Simulation summary

gaseous CF3CF2CHF2⁺, doublet, cation of: 1,1,1,2,2,3,3-heptafluoropropane
functional: ωB97X-D3(BJ)
lowest Hirshfeld (stockholder) charge at any one fluorine centre: -0.03 e
maximum Hirshfeld atomic charge q_max(F): 0.06 e
q_Hirshfeld(CH group): 0.40 e
lowest Hirshfeld charge q(C) among C atoms with no bonded H neighbors: 0.20 e
highest Hirshfeld (stockholder) charge on any C without a bound H: 0.24 e
min. Hirshfeld spin on one F atom: 0.00

gaseous C2F3I, name: trifluoroiodoethylene
functional: ωB97X-D3(BJ)
lowest Hirshfeld (stockholder) charge at any one fluorine centre: -0.06 e
maximum Hirshfeld atomic charge q_max(F): -0.04 e
lowest Hirshfeld (stockholder) charge at any one carbon centre: -0.05 e
maximum Hirshfeld atomic charge q_max(C): 0.11 e
Hirshfeld partial charge on iodine: 0.08 e

gaseous C2F5CH2OH⁻, doublet, in loosely held pieces, anion of: 2,2,3,3,3-pentafluoro-1-propanol
functional: ωB97X-D3(BJ)
lowest Hirshfeld (stockholder) charge at any one fluorine centre: -0.49 e
maximum Hirshfeld atomic charge q_max(F): -0.07 e
min. Hirshfeld spin on one F atom: 0.01
maximum Hirshfeld spin population on a single F atom: 0.11

gaseous C2HF3⁻, doublet, anion of: trifluoroethylene
functional: ωB97X-D3(BJ)
remark: the ion is at best metastable
lowest Hirshfeld (stockholder) charge at any one fluorine centre: -0.20 e
maximum Hirshfeld atomic charge q_max(F): -0.18 e
q_Hirshfeld(CH group): -0.28 e
Hirshfeld charge q of the C atom without C–H bonds: -0.15 e
min. Hirshfeld spin on one F atom: 0.04
maximum Hirshfeld spin population on a single F atom: 0.08

gaseous CH2FCH2F⁻, doublet, in loosely held pieces, anion of: 1,2-difluoroethane
functional: ωB97X-D3(BJ)
remark: the ion is at best metastable
lowest Hirshfeld (stockholder) charge at any one fluorine centre: -0.74 e
maximum Hirshfeld atomic charge q_max(F): -0.18 e
min. Hirshfeld spin on one F atom: 0.00
maximum Hirshfeld spin population on a single F atom: 0.02

gaseous 1-C4F8⁺, doublet, cation of: octafluoro-1-butene
functional: ωB97X-D3(BJ)
lowest Hirshfeld (stockholder) charge at any one fluorine centre: -0.05 e
maximum Hirshfeld atomic charge q_max(F): 0.10 e
lowest Hirshfeld (stockholder) charge at any one carbon centre: 0.13 e
maximum Hirshfeld atomic charge q_max(C): 0.33 e
min. Hirshfeld spin on one F atom: 0.00
maximum Hirshfeld spin population on a single F atom: 0.14